Simulation summary

Crystal, Symmetry, Case, Functional, Remark, Result
"interstitial Ni atom in amorphous hydrogenated silicon carbonitride, a-SiCN:H, containing 39 at.% H", -, "q = +2, E_F = E_g/2 above the VBM, average of the lowest-energy sites of all cells", r2SCAN+rVV10 on r2SCAN geometries, not checked against measurements; the glass is a bond-switching model; the glass settled further in some cells, solution energy relative to bulk Ni 4.01 eV; solution energy (atomic Ni reference) -0.83 eV
amorphous Ga2O3, -, "one H2 molecule, at one cell's lowest site, centred 2.35 Å from the nearest atom of the undisturbed glass, closest contact H to Ga 2.37 Å", PBE0-D3(BJ) on r2SCAN+rVV10 geometries, "not checked against measurements; a learned potential made the glass; bonds of the glass change; for the intact gas, which may also react with the glass", energy of solution from the gas phase (negative if energetically favourable) 0.26 eV
an extra Li atom in hydrogenated amorphous silicon carbonitride (SiCN:H) with 39% H, -, "charge +1, Fermi level at mid-gap, mean over cells' lowest sites", DD-PBE0 on r2SCAN geometries, not checked against measurements; the glass is a bond-switching model; the glass settled further in some cells, solution energy (atomic Li reference) -2.26 eV
amorphous silicon oxycarbide with 9% C and no H (modelled as Si42C10O64), -, "one Ne atom, at one cell's lowest site, centred 3.03 Å from the nearest atom of the undisturbed glass, closest contact Ne to O 3.04 Å", rev-vdW-DF2 on r2SCAN+rVV10 geometries, not checked against measurements; the glass is a bond-switching model, energy of solution from the gas phase (negative if energetically favourable) -0.09 eV
"single Ru interstitial in amorphous SiOₓ, x = 1.5", -, "q = -1, E_F = E_g/2 above the VBM, average of the lowest-energy sites of all cells", r2SCAN+rVV10 on r2SCAN geometries, not checked against measurements; the glass is a bond-switching model, solution energy relative to bulk Ru 2.24 eV; solution energy (atomic Ru reference) -4.43 eV
hydrogenated amorphous carbon with 36 atomic percent hydrogen (simulated as C96H54), -, "one He atom, guest in the most stable position of one cell, its centre 2.48 Å from the nearest atom of the empty glass, nearest guest–host pair He–H at 2.50 Å", r2SCAN+rVV10, not checked against measurements; the glass is a bond-switching model, energy of solution from the gas phase (negative if energetically favourable) -0.02 eV; ΔZPE of dissolution 0.02 eV
Pd, Fm-3m, "Cl at a vacancy trap site, Cl neighboring 12 Pd, incl. vacancy formation, μ_Cl from Cl2(g)", r2SCAN+rVV10 on rescaled r2SCAN geometries, "not checked against measurements; run without spin, though r2SCAN would give the crystal moments", heat of solution without zero-point correction 1.10 eV; energy of solution corrected for zero-point vibrations using r2SCAN frequencies 1.10 eV
titanium carbide (TiC), Fm-3m, Ag interstitial, DFT (r2SCAN), not checked against measurements; it pushes an atom of C off its site, solution energy of Ag relative to bulk Ag 7.85 eV